First-principles data

Crystal, System, Functional, Remark, "A_vdW/A_surface, with A_vdW the area covered by the molecules' van der Waals spheres", Largest opening diameter [angstrom], "Mean h_top of the molecules, measured from the surface [angstrom]"
α-cristobalite SiO2(101) with 4.9 NH2 per nm², "inhibitor layer of butanethiol (bound by BuSH + NH2* → C4H9S* + NH3), 1.63 nm² cell, 0.6 molecules per nm²", r2SCAN+rVV10, the slab has a lower form; this layer may not form, 0.21, 10.5, 3.0